Calculated properties

AgAlSiSe4 (I-4) by r2SCAN -> ΔH_f -0.64 eV/atom
cubic perovskite BaNbO3, at 15 gigapascals by PET-OMAD-S (machine-learned potential) -> polycrystalline shear modulus in the Voigt-Reuss-Hill approximation 108.7 GPa, Hill-averaged Young's modulus 284.1 GPa, elastic constant C11 458.9 GPa, elastic constant C12 138.6 GPa, elastic constant C44 83.49 GPa, Poisson's ratio (Hill) 0.307
Mg2CdTe2Se (Cmc2_1, orthorhombic) by r2SCAN -> average bond length from Se to its 4 closest atoms 2.628 Å
Zn2SiGePAs3 (P1, triclinic) by PBEsol (remark: without LO-TO splitting) -> highest-frequency Γ mode without LO–TO splitting 441 cm^-1
Zr4Mo4Al3Ga (Amm2), -1.2% biaxial strain in the (001) plane by PET-OMat-S (machine-learned potential) -> ΔE vs. the undeformed cell 4.868 meV per atom, average in-plane normal stress (+ tensile, − compressive) -3.623 GPa
4H-tin(IV) sulfide (P6_3mc, hexagonal), +3.6% [0001]/[1-100] shear strain by LDA -> lowest zone-center optical phonon frequency (negative if imaginary) 28.87 cm^-1
Zn4S2SeTe (I-42m, tetragonal) by OFR2 (remark: doubtful: it includes the strain energy of another functional's geometry) -> ΔH_f -0.73 eV/atom
HgSc2Se2Te2 (C2, monoclinic) by r2SCAN (remark: without LO-TO splitting) -> highest-frequency Γ mode without LO–TO splitting 280 cm^-1
RbBeP (P6_3/mmc, hexagonal) by PET-OMAD-S (machine-learned potential) (remark: without LO-TO splitting) -> highest-frequency Γ mode without LO–TO splitting 591 cm^-1
Hg5SSe3Te (R3m, rhombohedral) by LDA -> calculated bandgap 0.00 eV
NdHI2 (P63/mmc), +2.25% shear strain between [11-20] and [0001] by MACE-MPA-0+D3(BJ) (machine-learned potential) -> ΔE vs. the undeformed cell 0.327 meV per atom, stress in shear 0.166 GPa
CdZnSSe (P3m1) by MS-B86bl -> ΔH_f -0.60 eV/atom